We ran r2SCAN meta-GGA on Pd₂AgZn in P4/mmm and found that its E_form is -0.4 eV per atom. We ran HSE06 hybrid DFT on KBaOH in P4/nmm (remark: doubtful: it includes the strain energy of another functional's geometry) and found that its E_form is -1.2 eV per atom. When K₂CsOBr in P4/mmm is calculated with DFT (PBEsol), the E_form is -1.4 eV per atom. We ran mBEEF on LiAuTe in F-43m and found that its E_form is -0.7 eV per atom. When Mg₂Zr₂Cd in I4/mmm is calculated with MACE-MPA-0 (machine-learned potential), the E_form is 0.0 eV per atom. We ran PET-MAD-S 1.6 (machine-learned potential) on NaLiZn₂I₆ in Cm and found that its E_form is -1.1 eV per atom. We ran SCAN on Ca₂PdAuP₂ in P6̄m2 and found that its E_form is -1.1 eV per atom. We ran TPSS on Hf₃VAl₂C₂ in P3m1 (remark: doubtful: it includes the strain energy of another functional's geometry) and found that its E_form is -0.7 eV per atom.